Computed values

silylation channel of the gas-phase GeCl₄ + Si₂Cl₆ reaction leading to GeCl₃SiCl₃ + SiCl₄ / PW6B95-D3(BJ)//ωB97X-D3(BJ) (remark: not checked against measurements) / reaction enthalpy at 298 K: -43.1 kJ/mol
gas-phase reaction GeCl₄ + CH₃SH → GeCl₃SCH₃ + HCl / PW6B95-D3(BJ)//ωB97X-D3(BJ) / reaction enthalpy at 298 K: 6.0 kJ/mol
gas-phase reaction Mo(NH₂)F₅ + NH₃ → Mo(NH₂)₂F₄ + HF / ωB97M-V//ωB97X-D3(BJ) (remark: this method missed its lab check on transition metals' reaction enthalpies) / reaction enthalpy at 298 K: 25.7 kJ/mol / Gibbs energy of reaction at 100 °C and 1 bar: 30.6 kJ/mol / Gibbs energy of reaction at 200 °C and 1 bar: 31.6 kJ/mol / Gibbs energy of reaction at 300 °C and 1 bar: 32.5 kJ/mol / Gibbs energy of reaction at 400 °C and 1 bar: 33.2 kJ/mol
the gas-phase protolysis TaH3Cp2 + HBr → TaH3CpBr + CpH / PBE0-D3(BJ)//ωB97X-D3(BJ) (remark: the same calculation in ωB97M-V missed its lab check on transition metals' reaction enthalpies) / reaction enthalpy at 298 K: 69.3 kJ/mol